Computed values

| Formula | Symmetry | Case | Functional | Remark | Result |
|---|---|---|---|---|---|
| Pb4SSeTe2 | Pm | - | rev-vdW-DF2 | doubtful | direction-averaged hole mass m_h (harmonic mean) 0.188 m₀ |
| Ba2ZrTiO6 | Amm2 | - | LDA | doubtful | direction-averaged hole mass m_h (harmonic mean) 1.368 m₀ |
| Al₄P₂AsSb | Pmm2 | biaxial ε_∥ = -2%, (010) plane | r2SCAN | doubtful | direction-averaged hole mass m_h (harmonic mean) 0.362 m₀ |
| RuLaSr₂O₆ | R3̄ | biaxial ε_∥ = +1.5%, (112̄0) plane | PBE | doubtful | direction-averaged hole mass m_h (harmonic mean) 3.238 m₀ |
| Cd₂TeSe | Cm | +3% [010] uniaxial strain | r2SCAN | - | direction-averaged hole mass m_h (harmonic mean) 0.243 m₀; strain energy E_s 3.277 meV atom⁻¹; uniaxial stress (+ tensile, − compressive) 1.136 GPa |
| InScY₂N₄ | R3m | - | PBEsol | - | direction-averaged hole mass m_h (harmonic mean) 0.421 m₀; G_Hill 108.1 GPa; Hill Young's modulus E_H 270.3 GPa; stiffness matrix element C11 343.7 GPa; stiffness matrix element C12 107.7 GPa |
| MgZnW2O8 | P2 | - | r2SCAN | - | direction-averaged hole mass m_h (harmonic mean) 2.319 m₀ |
| AlBN₂ | Pmm2 | - | LDA | - | direction-averaged hole mass m_h (harmonic mean) 1.679 m₀ |